First-principles data

compound, symmetry, case, method, remark, result
Sr2Cu2ScAlN2, Imma, -, SevenNet-0 (machine-learned potential), doubtful: it relaxed to a cell whose proportions differ from the given one's by over 8%, maximum phonon frequency at Γ (simulation cell) 738.9 cm-1; enthalpy of mixing ΔH_mix from the P4/nmm end members SrCuAlN and SrCuScN 10.73 meV per atom
monoclinic Co2Ir3W, C2/m, "(110) facet, t_film = 5.1 Å", PBEsol, -, N(E) within ~0.2 eV of EF 1.379 states/eV per atom; electron spin polarization in an energy window around EF -29.79 %; maximum site-projected spin moment 1.793 μB
InNbO3, -, sheet, MS0, -, valence band maximum below the vacuum level 5.73 eV
rhombohedral Ni4SrO8, R-3m, -, r2SCAN, doubtful: the cell is unstable against strain in DFT, Hill shear modulus 49.77 GPa; Young's modulus (Voigt–Reuss–Hill average) 128.4 GPa; elastic tensor component C11 253.8 GPa; elastic tensor component C12 83.04 GPa; elastic tensor component C13 39.94 GPa; elastic tensor component C33 137.9 GPa
orthorhombic Cu3AgSr2Sb4, C222, "Eu_Sr, 1-in-6 replacement", PET-OMat-S (machine-learned potential), -, energy of substitution -0.04 eV
ScHfRuNi, F-43m, -, optPBE-vdW, -, N(E) within ~0.4 eV of EF 0.652 states/eV per atom
monoclinic CaOBr, C2/m, -, rVV10, without LO-TO splitting, highest-frequency Γ mode without LO–TO splitting 798 cm-1
tetragonal Sc4CSb2, I4/mmm, "Pb_Sb, 1-in-10 replacement", r2SCAN, -, lattice parameter a 4.456 angstrom; cell parameter along the c axis 14.81 angstrom; average bond length at the dopant site (9 nearest neighbors) 3.116 angstrom; per-atom volume change ΔV/V0 0.335 %
monoclinic PtLa2Si2, C2/m, -, PBEsol, -, shortest interatomic contact 2.376 angstrom
Fe15Co, Pm-3m, "neutral He interstitial, 32-atom cell", r2SCAN, -, largest displacement of a host atom 0.184 angstrom
InGa2, Fd-3m, -, WC, doubtful, N(E) within ~0.4 eV of EF 0.466 states/eV per atom
Y2Ni3B6, Cmmm, -, MS-PBEl, -, calculated band-gap energy 0.00 eV
monoclinic TaSiC2, Cm, "Ge_C (site 5 of 8), 1-in-24 replacement", r2SCAN+SOC, -, N(E) within ~0.4 eV of EF 0.322 states/eV per atom
tetragonal La2AsSe, P4/mmm, -, r2SCAN+SOC, doubtful: it includes the strain energy of another functional's geometry, ΔEf -2.10 eV per atom
tetragonal PdWNb6, I4/mmm, "Mo_Nb (next to 12 Nb, 1 Pd and 1 W), 1-in-24 replacement", HSE06, -, energy of substitution -0.03 eV
tetragonal SnSc8Sb5, I-4, "Sn_Sb (q = 0) (site 2 of 2), 28 atoms per supercell", r2SCAN+rVV10+SOC, -, N(E) within ~0.4 eV of EF 0.902 states/eV per atom